Simulation summary

baddeleyite-type HfO₂, silicon replacing hafnium neighboring magnesium replacing hafnium, charge -1, spin 1/2, about C1 symmetry, nucleus: Si with 5 O at 1.67 to 1.84 Å, part of the defect, 1.72 Å from the atom with the most spin by HSE (remark: this charge is never the stable one; the isotropic part lacks core polarization) → ²⁹Si A-tensor principal component of least magnitude 20.9 MHz, intermediate-magnitude principal value of the ²⁹Si hyperfine tensor 22.3 MHz, ²⁹Si principal hyperfine coupling constant of largest magnitude 22.9 MHz
hydrogenated amorphous SiCN with 21 atomic percent hydrogen (simulated as Si₄₆N₃₂C₂₆H₂₈), reaction Si-H + HCl → Si-Cl + H2 of one molecule with one Si-H bond, scissile bond 1.49 Å, one site picked for a low-lying TS, Si reaction center bound to 1 H and 3 C, departing H bound to 1 Si by PBE0-D3(BJ) on r²SCAN+rVV10 geometries (remark: the same calculation in r2SCAN+rVV10 missed its lab check on reaction energies; the glass is a bond-switching model; this glass's gap and easiest reactions may be those of defects) → energy change on reaction (starting from the free gas and the empty glass, by-product lost to the gas phase, negative if energetically favoured) -0.99 eV
TiO₂ (I4₁/amd), anatase-type lattice, tensile strain along [110] under uniaxial stress, other stresses relaxed by r²SCAN (remark: past the first instability in r2SCAN) → transverse strain ε⊥ orthogonal to [001] and the load under an applied tensile strain of 22.5% -7.0 %, transverse strain ε⊥ orthogonal to [001] and the load under an applied tensile strain of 25% -7.4 %, transverse strain ε⊥ orthogonal to [001] and the load under an applied tensile strain of 27.5% -7.7 %, transverse strain ε⊥ orthogonal to [001] and the load under an applied tensile strain of 30% -7.9 %, transverse strain ε⊥ orthogonal to [001] and the load under an applied tensile strain of 32.5% -8.1 %, transverse strain ε⊥ orthogonal to [001] and the load under an applied tensile strain of 35% -8.2 %
NH₂O⁻-mediated aqueous scission of the edge Si-H bond of Si(OH)-H in a 10-atom silicon cage capped with H in (100)-face fashion, 3 additional explicit water molecules, 1 M etchant, associative mechanism by r²SCAN-D4/SMD//B3LYP-D4 (remark: this method missed its lab check) → Gibbs free energy barrier at 25 °C (largest rise from the reactants or any preceding minimum) 47.7 kJ mol⁻¹, base-10 logarithm of the per-bond Eyring rate in s⁻¹ at 25 °C and an etchant concentration of 1 mol L⁻¹ 4.4
otherwise H-covered Si(111), band of the Si-Cl stretch of Cl bonded to Si (2 modes per cell) at the reacting site after the step SiH2Cl2(g) → SiH2Cl* + Cl* (at two neighbouring top atoms (bare Si and bare Si)), 1.2 nm² cell by r²SCAN+rVV10 (remark: not checked against measurements; the product may have lower forms) → infrared band strength per cell for out-of-plane polarisation 29 km/mol
H-precovered Si₀.₇₅Ge₀.₂₅(001)-(2×1), reaction site excepted, reaction Ge2H6(g) → GeH3* + GeH3* (dissociative adsorption) at the two atoms of one dimer (bare Si and bare Si), 2.41 nm² slab cell by RPBE//r²SCAN+rVV10 (remark: r2SCAN+rVV10 missed its lab check on barriers; a lower path may exist; a structure isn't fully relaxed; one random arrangement of the alloy) → Ea from the adsorbed state 0.85 eV, ETS relative to separated reactants 1.08 eV, overall barrier height, largest energy difference between any state and a later, higher one 1.08 eV
GaAlSb2 (P-4m2), Hf on Ga's site, an ordered alloy by r²SCAN+rVV10 with HSE06 band edges (remark: this method missed its lab check on levels) → no-phonon line energy for hole trapping by the defect in charge state 0 0.83 eV, dFC (hole capture, initial charge state 0) 0.07 eV, luminescence band width at room temperature for capture of a hole by the defect with charge 0 0.14 eV
zircon-type ZrSiO₄, yttrium replacing zirconium neighboring lanthanum replacing zirconium, lowest-energy configuration for each charge state by HSEsol (remark: the supercell may bias an open shell's anisotropy; not checked against measurements) → lowest principal elastic dipole moment at charge +1 and EF = Ev (positive sign: defect expands the lattice) 32.7 eV, elastic dipole tensor, middle principal component, q = +1, EF at VBM, positive if the defect expands the lattice 38.4 eV, P_max(q = +1, EF = E_VBM), largest eigenvalue of the elastic dipole tensor (positive = expansion) 45.1 eV
4H-SiC (P6₃mc), beryllium replacing silicon neighboring boron replacing silicon, 4H polytype, charge 0, spin 1/2, on the hexagonal site of Si and the hexagonal site of Si, about C1 symmetry, nucleus: Si with 4 C at 1.86 to 1.90 Å, 1.86 Å from the atom with the most spin by HSE (remark: the cell is far too small for this state; the isotropic part lacks core polarization) → ²⁹Si A-tensor principal component of least magnitude 9.20 MHz, intermediate-magnitude principal value of the ²⁹Si hyperfine tensor 9.44 MHz, ²⁹Si principal hyperfine coupling constant of largest magnitude 9.64 MHz
the reaction CH3CH2CH2CH* → CH3CH2CH2C* + H* on Si-terminated hexagonal MoSi2(10-11) by harmonic transition-state theory on r²SCAN+rVV10//rev-vdW-DF2 (remark: the same calculation in rev-vdW-DF2 missed its lab check on barriers) → log10 of the forward rate constant in s⁻¹ at 200 °C 4.7, log10 of the forward rate constant in s⁻¹ at 300 °C 6.1, log10 of the forward rate constant in s⁻¹ at 400 °C 7.1, lg(k_rev/s⁻¹) at 300 °C, site-normalised, unit coverages 7.3
the gas-phase ligand exchange TaH2Br3 + BH3 → TaH3Br2 + BH2Br by PBE0-D3(BJ)//ωB97X-D3(BJ) (remark: not checked against measurements) → enthalpy of reaction at 298 K 64.2 kJ mol⁻¹
amorphous In-Ga-Zn oxide (In:Ga:Zn = 1:1:4), Zn atom (neighbours O at 1.93, 1.94 and 2.05 Å; H at 1.86 Å; nearest metal Zn at 2.91 Å; 1.86 Å from the defect) at an O vacancy holding one H (charge +1; as H on metal; the missing O was bonded to 2 In and 2 Zn; nearest metals In at 1.9 Å, Zn at 2.0 Å, Zn at 2.2 Å, In at 3.0 Å and Ga at 3.0 Å) by r²SCAN (remark: such values missed their lab check; a learned potential made the glass) → ⁶⁷Zn NMR quadrupolar coupling parameter C_Q 30.7 MHz, EFG asymmetry parameter η 0.28
ZrO₂(1̄11) (monoclinic, fluorinated surface, 18.0 F/nm²), reaction Zr(SCH3)* + 3 F* → Zr vacancy + ZrF3(SCH3)(g) at a top Zr atom (originally bonded to 6 F; already out on the surface, 6.4 Å from its lattice site), rebuilt surface geometry, in-plane cell area 1.33 nm² by ωB97M-V//r²SCAN+rVV10 (remark: not checked against measurements; the surface has many rebuilt forms, and lower ones may exist; the surface is metastable, as it has a lower form) → E_des of the etch product 2.73 eV
C (Fd-3m), Mg on C's site next to Sn on C's site, in its lowest form at each charge by r²SCAN → lowest principal elastic dipole moment at charge -1 and EF = Ev (positive sign: defect expands the lattice) 28.5 eV, elastic dipole tensor, middle principal component, q = -1, EF at VBM, positive if the defect expands the lattice 72.5 eV, P_max(q = -1, EF = E_VBM), largest eigenvalue of the elastic dipole tensor (positive = expansion) 106.0 eV
MoCl₅ on GaN(0001), top Ga atoms three-quarters NH₂-terminated and one-quarter NH₃-terminated, intact molecule, surface coverage 0.95 nm^-2 by rev-vdW-DF2//r²SCAN+rVV10 (remark: not checked against measurements; the gap nearly closes, so it's sensitive to the cell and method; the slab has an unscreened polarization field) → adsorption energy (negative if bound) -0.53 eV
Mo (Im3̄m), substitutional lanthanum atom by PBEsol on r²SCAN geometries (remark: not checked against measurements) → heat of solution of La from bulk lanthanum 2.73 eV
melt-quenched amorphous InGaZnO₄ (quench rate 3 K/ps), Ga atom (bonded to 4 O; to 5 O without the defect; 2.09 Å from the defect) at an O vacancy (charge +2; the missing O was bonded to 2 Ga and 2 Zn; nearest metals Ga at 2.1 Å, Zn at 2.2 Å, Zn at 2.3 Å, Ga at 2.4 Å and In at 3.4 Å) by HSE06 on r²SCAN geometries (remark: such values missed their lab check; a learned potential made the glass) → ⁷¹Ga quadrupolar coupling constant C_Q 24.3 MHz
bimolecular oxidative-addition reaction between PtCl₂(CO)(g) and GeH₄(g) producing PtH(GeH₃)Cl₂(CO)(g) by ωB97X-D3(BJ) (remark: a species has a lower, rearranged form; the bond is only partly broken in the product) → molar reaction entropy ΔrS at T = 298 K and p = 1 bar -141.1 J/(mol K), ΔZPVE from reactants to products 9.3 kJ mol⁻¹
a 5-atom Mn cluster on TiN(111), with a full layer of NH in the places of the next N by r²SCAN+rVV10 (remark: an idealized termination; this method missed its lab check; reactions weren't searched for, so a lower one may exist) → energy difference E(surface bonds broken) − E(lowest intact form) -3.80 eV
bare β-Ga2O3(010), etch step *GaF + HF(g) → *GaF-F + H (on 1 O), where F is shared with Ga (HF splitting its H-F bond; once the site has reacted with 1 HF), 1.37 nm² cell by rev-vdW-DF2//r²SCAN+rVV10 (remark: not checked against measurements; a surface atom is also pulled from its site; the surface is metastable, as it has a lower form) → ΔE_rxn from isolated reactants to product -1.03 eV
[WF₄(H₂O)₂] (solvent: water), triplet state, octahedral geometry by ωB97M-V/SMD//B3LYP-D4 with no outer waters → W–F Wiberg BO 0.62, Wiberg bond index for W–O(aqua) 0.38
interstitial Fe impurity in hydrogenated silicon nitride dielectric (amorphous SiN:H, [H] = 20 at.%), electron chemical potential at midgap by r²SCAN+rVV10 on r²SCAN geometries (remark: not checked against measurements; the glass is a bond-switching model; no lower charge was tried; the guest binds to a flaw of the glass in some cells) → most stable charge state 0.00 e
free-standing (101) slab of tetragonal (P42/nmc) ZrO₂ with 6 cation layers, indexing cell 3.6 × 3.6 × 5.2 Å, adsorbates: none, defects per 45 Å² cell: 1 Be_Zr and 1 V_O, dopant location: middle layers by r²SCAN+rVV10 (remark: not checked against measurements; the doped film is only metastable; the k-mesh can miss a band edge) → ionization potential (IP) at the face with the higher vacuum level 7.15 eV, IP (surface with the lower vacuum level) 6.85 eV, electron affinity Eea of the termination with the higher vacuum energy 2.95 eV, E_vac − E_CBM on the side where the vacuum level is lower 2.65 eV, computed energy gap (counting any surface states) 4.20 eV
amorphous ternary oxide containing indium and gallium in a mole ratio of 2 to 1, O atom (bonded to 2 In and 1 Ga; 3.05 Å from the defect) at interstitial H (charge -1; as H on metal; nearest metals In at 1.9 Å, In at 1.9 Å, Ga at 2.3 Å, In at 3.2 Å and Ga at 3.3 Å) by r²SCAN (remark: such values missed their lab check; a learned potential made the glass; usually not the lowest form at this charge) → oxygen-17 quadrupolar coupling C_Q 4.10 MHz, EFG asymmetry parameter η 0.47
GaMe3 adsorbed on fluorinated hexagonal La2O3(0001), with 15.0 F per nm², intact molecule, surface coverage 0.83 nm^-2 by HSE06-D3//r²SCAN+rVV10 (remark: not checked against measurements; one of several forms of this termination; the surface is metastable, as it has a lower form) → adsorption energy (negative if bound) -1.07 eV
alpha-quartz GeO2 (P3121), Al on Ge's site next to a vacancy of O, charge 0, spin 1/2, about C1 symmetry, nucleus: O with 2 Ge at 1.74 Å, 4.43 Å from the atom with the most spin by r²SCAN on HSE06 geometries (remark: in a test radical the isotropic part was over 25% off the all-electron value) → ¹⁷O Fermi contact term -9.24 MHz, uniaxial hyperfine constant b of the oxygen-17 nucleus (A∥ = a + 2b) -1.18 MHz
InGaZnO₄:Ge (R3m) at a doping concentration of 4.9×10²⁰ cm⁻³ (4% of Ga replaced), gallium and zinc occupying different crystal layers, neutral dopant superlattice, r2SCAN cell parameters of the undoped host, SOC excluded by LAK on r²SCAN geometries (remark: the same calculation in HSE06 missed its lab check) → Burstein–Moss shift of the undoped host at the same electron concentration in the rigid-band approximation 0.766 eV, rigid-band electron optical effective mass of the undoped host at equal carrier density 0.359 m_0, bare plasma energy for the same number of electrons in the rigid bands of the undoped host 1.37 eV
a-Al₂O₃ on a-InGa₃Zn₂O₈, Ga atom (bonded to 3 O at 1.86 to 1.98 Å and 1 Zn at 2.39 Å; 1.4 Å from the defect's centre; 0.6 Å into the amorphous InGa3Zn2O8 from the interface) at an O vacancy (charge 0; 0.2 Å into the amorphous InGa3Zn2O8 from the interface) in a stack by PBEsol ΔSCF on HSE06 geometries (remark: atoms' shifts narrowly missed their lab check; one small model of the interface) → Ga 2p BE shift (reference: mean peak position inside the amorphous InGa₃Zn₂O₈, defect absent) -0.58 eV, Ga 2p initial-state shift with respect to the average binding energy in the interior of the amorphous InGa₃Zn₂O₈ without the defect -0.13 eV, Ga 2p CLS, screening part (ref. mean line inside defect-free a-InGa₃Zn₂O₈) -0.45 eV
diffusion of the pair of substitutional S and a vacancy on Al sites along the Σ3 (112)[1-10] symmetric tilt grain boundary in CsCl-type RhAl by GGA-PBEsol (remark: not checked against measurements) → ΔEm ([11̄0]) 2.75 eV, ΔEm ([111̄]) 3.04 eV, lowest activation energy for migration along the boundary minus that in the bulk 0.63 eV, migration barrier in the easiest direction minus the bulk's, plus the segregation energy -0.37 eV
amorphous ternary oxide containing gallium and zinc in a mole ratio of 5 to 1, O atom (bonded to 2 Ga and 1 Zn; 2.49 Å from the defect) at interstitial H (charge -1; as a hydroxyl; nearest metals Ga at 2.4 Å, Ga at 2.5 Å, Ga at 2.9 Å, Ga at 3.0 Å and Ga at 3.2 Å) by r²SCAN (remark: not checked against measurements; a learned potential made the glass; metals trap two of the electrons; includes a lasting rearrangement of the glass; without the cell's charged background, about 0.2 eV higher per unit of positive charge; with the core hole its sign may differ) → initial-state O 1s binding energy relative to the average for oxygen in the defect-free film -0.06 eV, initial-state O 1s core-level binding energy shift relative to the same atom in the defect-free structure 0.10 eV
SiH3(NMe2) adsorbed on bare tetragonal W2N(001), of the β-Mo2N type, coverage 0.68 per nm², reacted: split into SiC2H6N (on W) and 3 × H (on W), 3 Si-H bonds opened by vdW-DF2 (remark: the same calculation in r2SCAN+rVV10 missed its lab check; the surface is metastable, as it has a lower form; other products may be lower) → adsorption energy of the reacted state relative to the gas-phase molecule (negative if exothermic) -2.78 eV
near-interface V_O–N defect in the o-Hf₀.₅Zr₀.₅O₂(100)/a-Al₂O₃ stack, 0.7 Å from interface 1 on the amorphous Al₂O₃ side by TASK (remark: one site in one model; the defect moves or rebonds away from this site; includes a wider rearrangement of the stack; the same calculation in HSE06 missed its lab check) → position of the +2/+1 level above the valence-band top of orthorhombic Hf₀.₅Zr₀.₅O₂ 1.16 eV, position of the +1/-1 level above the valence-band top of orthorhombic Hf₀.₅Zr₀.₅O₂ 1.88 eV